DFT results

crystal; space group; case; functional; remark; result
HfMnS5Sr2; Cmc2_1; T = 600 K; r²SCAN; -; "median mean free path (MFP) of heat-conducting phonons 7.0 nm; median group velocity of heat-carrying phonons 2.0 km/s; thermal-conductivity-weighted median phonon lifetime 3.6 ps"
lead bromochloride; Pnma; -; r2SCAN+rVV10; -; "maximum phonon frequency 210 cm^-1; maximum longitudinal phonon frequency at the Gamma point 210 cm^-1; DOS-weighted average phonon frequency ωav 100 cm^-1; Debye temperature from the mean phonon frequency 193 K; largest gap in the phonon spectrum 0 cm^-1; vibrational zero-point energy 18.7 meV per atom"
Ga13Nb5; Cmmm; -; r2SCAN + SOC; The undoped crystal's own electrons and holes change the coefficient by 10 μV/K or more up to 10²¹ per cm³ at 300 K, up to 10²¹ at 600 K and up to 10²¹ at 900 K, and the second set's often at heavier doping and lower temperature too. Those values hang on the overlap, and on giving electrons and holes the same relaxation time. HSE06 gives these bands no gap; "ni at 300 K 3.2e+21 cm⁻³; ni at 600 K 3.3e+21 cm⁻³; ni at 900 K 3.4e+21 cm⁻³"
SnS2; R-3m; -; r2SCAN+rVV10; -; NN Sn–S separation 2.57 angstrom
AsLiMn; P4/nmm; -; r2SCAN and HSE06; -; "electronic dielectric constant 7.81; ε_ionic 3.33; refraction index 2.79; optical birefringence 0.228; reflectance in the transparent region below the gap 0.224; electronic polarisability 9.03 Å³ per formula unit"
MnSbSe4; P2/m; at 300 K; r2SCAN+rVV10; -; "50% quantile of the κL-weighted phonon frequency distribution for a 100 nm grain size 63 cm^-1; 90% quantile of the κL-weighted phonon frequency distribution for a 100 nm grain size 110 cm^-1"
Na2SiO2(OH)2·4H2O; P-1; conduction electrons; HSE06 + SOC; -; "thermopower at 600 K for a doping level of 1e+18 cm⁻³ -499 uV/K; thermopower at 600 K for a doping level of 1e+19 cm⁻³ -303 uV/K; thermopower at 600 K for a doping level of 1e+20 cm⁻³ -127 uV/K"
As2Ba2Ca2O; I4/mmm; T = 600 K; r2SCAN+rVV10; -; "κL along a 2.2 W/mK; lattice thermal conductivity κl in the b direction 2.2 W/mK; lattice thermal conductivity along the c axis 1.0 W/mK"